Calculated properties

At the DFT-PBEsol level, polar orthorhombic (Pca21) Hf0.5Zr0.5O2 with Sc on 3.12% of the cation sites and F on 1.56% of the anion sites (stress-free, one quasi-random Zr16Hf15ScO63F cell, uniform polarization reversal with oxygen crossing the cation planes, through Pbcm) (remark: the same calculation in r2SCAN+rVV10 missed its lab check; real films switch at far lower fields) shows a homogeneous-switching coercive field from the path's steepest slope, forward of 15.7 MV/cm and an ideal coercive field from the steepest point of the switching energy profile, backward of 15.6 MV/cm. According to DFT (LDA), Sc-doped polar orthorhombic Hf0.75Zr0.25O2 (Pca2₁) with Sc on 6.25% of cation sites and charge-compensating vacancies on 1.56% of O sites (stress-free, one quasi-random Hf23Zr7Sc2O63 cell, uniform polarization reversal with oxygen crossing the cation planes, through Pbcm) (remark: the same calculation in r2SCAN+rVV10 missed its lab check; real films switch at far lower fields) has a homogeneous-switching coercive field from the path's steepest slope, forward of 18.7 MV/cm and an ideal coercive field from the steepest point of the switching energy profile, backward of 18.3 MV/cm.